bulk solid phase of SrF2 (space group Fm-3m), etch reaction SrF2(s) + HNMe2(g) → SrF(NMe2)(g) + HF(g) by r²SCAN+rVV10 -> overall reaction energy per removed atom 6.32 eV
Co at the Σ9 (114)[1-10] symmetric tilt boundary in face-centred cubic Rh, substitutional at Rh site, 0.82 solute atoms/nm² by PBEsol + Landauer transport (remark: the same calculation in r2SCAN missed its lab check on pure metals' clean boundaries; what a magnetic solute adds depends strongly on the functional; may not be converged) -> ΔRA relative to the clean boundary 0.012 fΩ m², areal resistance 0.431 fΩ m², mean probability of electron backscattering at the interface 50.4 %, area-normalized Landauer conductance 1.169 ×10¹⁵ S/m²
CuAu-I ordered In0.5Ga0.5As, point defect Fe_Ga, chemically ordered alloy, most stable configuration at every charge state by DFT (r2SCAN) (remark: one charge would lose its carrier to a band; not checked against measurements) -> E(0/-1) - E_VBM 0.41 eV, dε(0/-1)/dP, referenced to the VBM -2 meV/GPa, ∂(E_CBM − ε(0/-1))/∂P 98 meV/GPa
cobalt disilicide (CoSi2) (space group Fm-3m), migration of the argon interstitial, at the rate-limiting saddle point for three-dimensional migration, Ar adjacent to 8 Si and 2 Co, host Co shifted off the lattice sites, while at equilibrium Ar replaces one Co and pushes it out by DFT (r2SCAN) -> partial charge on argon from Bader analysis -0.22 e, QTAIM atomic basin volume of Ar 16.3 Å3
O vacancy whose neighbors include 2 N in place of 2 O, near the interface of a-HfO2 on a-Al2O3, at a depth of 0.1 Å in amorphous Al2O3 from interface 1 by hybrid DFT (HSE06) (remark: one site in one model) -> total spin magnetic moment (q = +1) 1 μB, largest atomic Hirshfeld spin population, on N, charge state +1 0.73 μB
bare Mo(110) slab, C atom (bonded to H, 2 C and Ru; one of 5 alike) of intact adsorbed RuCp2, adsorbate coverage of 0.89 per nm² by RPBE ΔSCF on r²SCAN+rVV10 geometries (remark: its lab check passed, but had no case like this; partly dissociated, with a bond stretched by over 18%) -> C 1s core-level binding energy relative to EF (calibrated against one experimental peak) 284.65 eV
HCl adsorbed on Si-terminated PtSi(011) (b < a < c) precovered with 10.1 F nm⁻², in-plane cell area 1.58 nm² by r²SCAN+rVV10//rev-vdW-DF2 (remark: the same calculation in rev-vdW-DF2 missed its lab check on clean surfaces; the surface itself rearranges; the layer rearranges into a lower form than its reference; an adsorbed state may be short-lived; the layer has a lower arrangement that the search missed; may include a further rebuilding of the surface) -> binding energy to the surface (negative if bound) -0.16 eV, change in adsorbate binding energy from the clean surface (positive = weakened, negative = strengthened) 0.11 eV
cleavage of NH3* into NH2* and H* on CsCl-structured RuSi(110) with Ru/Si termination and 10.3 preadsorbed Si per nm², in-plane cell area 0.97 nm² by r²SCAN+rVV10//rev-vdW-DF2 (remark: the same calculation in rev-vdW-DF2 missed its lab check on clean surfaces' barriers) -> forward activation barrier from the adsorbed reactant 0.30 eV, Ea,rev (from separately adsorbed products) 0.74 eV, TS energy vs. gas-phase reactant -0.51 eV, ETS(covered) − ETS(clean), both relative to the gas phase -1.03 eV
second intermediate in the aqueous cleavage of the Si-Sb bond of Si(OH)3-SbH2 (a cluster model of antimony-doped silicon) by OH⁻, 3 further explicit waters, etchant at 1 mol/L, associative path; at this point: with the bond broken and a new group on the center by ωB97M-V/SMD//B3LYP-D4 -> IAO charge on the central Si atom 1.94 e, IAO charge on the leaving Sb -0.56 e
amorphous 1:1:4 indium-gallium-zinc oxide, O atom (bonded to 1 In and 3 Zn; 2.60 Å from the defect) at an O vacancy holding one H (charge -1; as H on metal; the missing O was bonded to 1 In and 3 Zn; nearest metals Zn at 1.7 Å, Zn at 1.9 Å, Zn at 2.0 Å, In at 2.4 Å and Zn at 3.6 Å) by DFT (r2SCAN) (remark: such values missed their lab check; a learned potential made the glass; it may ionize in a larger cell; metals trap two of the electrons, and in HSE06 such forms are almost never as stable as charge +1; includes a lasting rearrangement of the glass; the sign means little, as η is near 1) -> ¹⁷O quadrupole coupling constant (C_Q) -2.01 MHz, asymmetry parameter of the nuclear quadrupole interaction 0.91
otherwise hydrogen-terminated Si(111) surface, band of the Si-H stretch of SiH bonded to three Si (2 modes per cell) beside the reacting site before the step SiHCl3(g) → SiHCl2* + Cl* (at two neighbouring top atoms (bare Si and bare Si)), in-plane cell area of 1.2 nm² by rev-vdW-DF2 -> mean length of the bonds involved in the stretch 1.508 angstrom
intermetallic Al4Ca (space group I4/mmm), (N_i + V_Al) complex, vacancy on the 4e Al site, in a hole beside the vacant site by DFT (r2SCAN) -> ΔV_rel, 180-site supercell -16.3 Å3, d_min(defect–Al) 1.88 angstrom, distance from the N defect atom to the center of the vacant site 3.62 angstrom
bare GaN(10-10), F atom (bonded to Ga of the surface) of the adsorbed product of the step WF6 → WF5* + F*, coverage 1.01 per nm² by r²SCAN+rVV10 (remark: the product may have lower forms) -> F–Ga(surf) bond length 1.76 angstrom, vertical distance above the highest heavy atom of the adsorbate-free surface 1.7 angstrom
rutile stannic oxide, (Zn_Sn + Zn_Sn) complex, charge -3, spin 1/2, about Cs symmetry, nucleus: Sn with 6 O at 2.00 to 2.08 Å, 4.66 Å from the atom with the most spin by r²SCAN on HSE06 geometries -> atomic spin population (Voronoi partitioning) -0.001 electrons
ordered Mg0.75Cd0.25Te (space group P-43m), point defect Pt_Mg, atomically ordered alloy by r²SCAN+rVV10 (remark: this charge state isn't settled) -> Bader charge of the Pt atom in charge state +2 -0.29 e, Bader charge of the Pt atom in charge state +1 -0.26 e, Bader charge of the Pt atom in charge state 0 -0.25 e
(10-14) facet of MnCl2, reaction Mn(NMe2)2* → Mn vacancy + Mn(NMe2)2(g) at a top Mn atom (originally bonded to 5 Cl), surface area of 1.58 nm² per cell by rev-vdW-DF2//r²SCAN+rVV10 (remark: not checked against measurements) -> energy required for desorption of the etch product 2.74 eV
F-43m GaP host with carbon incorporated at 1.56% of the gallium lattice positions (3.9×10²⁰ cm⁻³), periodic neutral impurities, r2SCAN lattice of the undoped host, spin-orbit coupling neglected by LAK on r²SCAN geometries (remark: not checked against measurements) -> computed average position of the spin-minority impurity-derived gap band with respect to the valence band top 1.70 eV, computed lower edge of the minority-spin impurity band in the gap relative to the VBM 1.35 eV, computed height of the minority-spin in-gap dopant band top above the VB edge 1.80 eV, filling fraction of the minority-spin dopant-induced band in the bandgap 43 %, fraction of the minority-spin in-gap impurity band localized on C 19 %, degree of localisation of the minority-spin in-gap impurity band on the atoms neighbouring C 33 %
β-gallium(III) oxide (space group C2/m), (In_Ga + O_i) complex, minimum-energy configuration at every charge state by hybrid DFT (HSE06) (remark: not checked against measurements) -> relaxation volume of the defect with charge -2, electron chemical potential at the VBM 15.1 Å3, relaxation volume for q = -2, EF at the CBM 0.2 Å3, formation energy shift per percent of tensile biaxial (001) strain, q = -2, at EF = EV -199 meV/%, strain sensitivity of the charged-state formation energy at the VBM, q = -2, uniaxial tensile stress along [100], signed per unit tensile strain 59 meV/%
diamond(111) with 1 ML of H (one on each surface C atom), band of the antisymmetric N-C stretch of CH3 bonded to N (mixed with the rock of CH3 bonded to N; 3 modes per cell) at the reacting site after the step C-H* + Hf(NMe2)4 → C-Hf(NMe2)3* + HNMe2, in-plane cell area of 0.9 nm² by r²SCAN+rVV10 (remark: the product may have lower forms) -> lowest harmonic normal-mode frequency within the band 1154 cm^-1, harmonic wave number of the uppermost mode in the band 1159 cm^-1
the aqueous cleavage of the Si-C bond of SiF3-CF3 (a cluster model of a low-k film, as made or after a plasma) by HF, 3 further explicit waters, etchant at 1 mol/L, associative path by ωB97M-V/SMD//B3LYP-D4 (remark: this method missed its lab check; no saddle was found, so a constrained structure stands in for it) -> electronic energy change from the isolated reactants to the first TS (silicon–fluorine bond formation and 2 hydrogen transfers) -17.2 kJ/mol
amorphous 1:1:2 indium-gallium-zinc oxide, O atom (neighbours Ga at 1.89 Å (which has 5 O), Zn at 2.05 Å (4 O), Zn at 2.15 Å (4 O), In at 2.16 Å (5 O)), defect-free, melt-quenched sample 5, broadened by 1 eV, energy scale aligned to the experimental peak of ZnO by LAK with a full core hole on r²SCAN geometries (remark: such values missed their lab check; a learned potential made the glass) -> X-ray absorption onset E_onset at the O K edge (0.25 Mb criterion) 532.26 eV, center of gravity of the O K-edge absorption from 528 to 548 eV 538.16 eV, location of the 1st of 2 maxima in the O K-edge absorption cross-section 533.9 eV, O K-edge photoabsorption peak location (no. 2 of 2) 539.4 eV
F-modified monoclinic ZrO2(001) carrying 7.5 bridging F per nm², after each of 1.9 O per nm² was replaced by 2 F, surface area of 1.07 nm² per cell by RPBE//r²SCAN+rVV10 (remark: a rebuilt layer, which a real surface needn't reach) -> surface-modification-induced change in vacuum level relative to the electrostatic potential at the slab center 0.61 eV
elementary step CH3CH(CH3)OH* ⟶ CH3C(CH3)OH* + H* on a Ru(0001) surface precovered with hexafluoroacetylacetonate at 1.3 nm⁻², 1.59 nm² cell, hfac: hexafluoroacetylacetonate by rev-vdW-DF2 (remark: this method missed its lab check on clean surfaces' barriers; the clean surface's cell may differ in width) -> ETS(covered) − ETS(clean), both relative to the gas phase -0.38 eV
Al-site Ni at the [1-10] symmetric tilt Σ3 (112) grain boundary in CsCl-type IrAl, area per solute atom of 0.88 nm² by RPBE (remark: not checked against measurements) -> impurity segregation energy at the most favourable site with respect to a substitutional lattice site in bulk IrAl (negative = exothermic) -0.34 eV